Compound & Space group & experiment & Theory & Result \\
\hline
Ga$_{2}$Se$_{3}$ & I4$_{1}$md & Ga2Se3 (phase not stated): band gap = 1.9 eV; Ga2Se3 (α, sphalerite, F-43m): smallest direct gap = 2.1 eV & HSE06 & calculated lowest direct bandgap 2.81 eV; calculated E$_{g}$^SOC 2.71 eV \\
EuLiAs$_{2}$O$_{7}$ & P1 & - & HSE06 & calculated lowest direct bandgap 3.88 eV \\